Calculated properties

When NbZr2N3 in P-3m1 is calculated with PBEsol, the formation energy per atom is -1.72 eV/atom.
We ran PBE on IrW2NbO8 in Cmmm and found that its formation energy per atom is -1.81 eV/atom.
We ran SevenNet-l3i5 (machine-learned potential) on SrPbTi2O6 in Fm-3m and found that its formation energy per atom is -2.72 eV/atom.
We ran SCAN on NiCoRuSi6 in P3m1 (remark: doubtful: it includes the strain energy of another functional's geometry) and found that its formation energy per atom is -0.37 eV/atom.
We ran PBE on HgCdSeTe in P3m1 and found that its formation energy per atom is -0.35 eV/atom.
We ran PET-MAD-S 1.6 (machine-learned potential) on Sb3B5N8 in P3m1 (remark: doubtful: it includes the strain energy of another functional's geometry) and found that its formation energy per atom is 0.15 eV/atom.
When Sn4Cu in Ccce is calculated with PET-MAD-S 1.6 (machine-learned potential) (remark: doubtful: it relaxed to a cell whose proportions differ from the given one's by over 8%), the formation energy per atom is 0.11 eV/atom.
When SnGe3Si2P8 in Pm is calculated with MACE-MPA-0 (machine-learned potential), the formation energy per atom is 0.11 eV/atom.
When V2Ti2S7Se in Pm is calculated with PBE+D3(BJ), the formation energy per atom is -1.07 eV/atom.
When RhMnBa3O6 in C2/c is calculated with PBE+U, the formation energy per atom is -2.45 eV/atom.
When TiHfPb2O6 in P4mm is calculated with MACE-MPA-0+D3(BJ) (machine-learned potential), the formation energy per atom is -2.65 eV/atom.
We ran r2SCAN on Al2PtCo in Pmc21 (remark: doubtful: it includes the strain energy of another functional's geometry) and found that its formation energy per atom is -0.59 eV/atom.